PW91 gives a tetragonal CrZrN2(110) slab (No. 123) (8.8 Å film) (remark: doubtful: it includes the strain energy of another functional's geometry) a surface energy per unit area of 1.1 J/m^2.
PBE+D3(BJ) gives a sheet of BiSb3Se2Te4 (Pm) (2 layers) an ionisation energy of 4.8 eV.
PBEsol predicts that the (11-20) surface of MgPb2 (P-6m2) (6.9 Å film) has an electronic density of states near the Fermi level (within about 0.2 eV) of 0.417 states/eV per atom.
PBE gives VNbO4 (P21/c) (remark: doubtful: it includes the strain energy of another functional's geometry) an E_form of -2.5 eV per atom.
PBE predicts that a B31 nickel monosilicide(100) slab (10.3 Å film) has an electronic density of states near the Fermi level (within about 0.2 eV) of 0.386 states/eV per atom.
PBEsol predicts that a sheet of TiSnSSe3 (remark: doubtful) has a WF of 5.8 eV.
PBEsol predicts that tetragonal Li2ScInO4 (No. 119) has an electron band mass of 0.42 mₑ.
As measured, Si0.5Ge0.5 (alloy, amorphous) has an optical gap of 1.43 eV (film, hydrogenated a-Si,Ge:H, about 50 at.% Ge, magnetron sputtered, Tauc plot). HSE06@PBE gives Sn substituting for Ge in zincblende SiGe (No. 216) (1 in 16) a calculated maximum gap around the Fermi energy of 1.131 eV and a calculated energy gap between occupied and unoccupied states of 1.131 eV.